{"formula": "As dangling bond (backed by one As, one Ga and one In) with added F near the interface of Al2O3 on As-terminated In0.5Ga0.5As(001)", "case": "top interface Al2O3/In0.5Ga0.5As(001) with As termination, no. 1, 0.9 Å on the In0.5Ga0.5As side", "xc": "r2SCAN", "remark": "one site in one model; shallow levels aren't counted; a lower structure may be missing; the passivant doesn't stay bonded at the defect; the defect moves or rebonds away from this site", "equilibrium charge state with EF = E_VBM of In0.5Ga0.5As [e]": -1, "stable charge state at the CBM of In0.5Ga0.5As [e]": -2}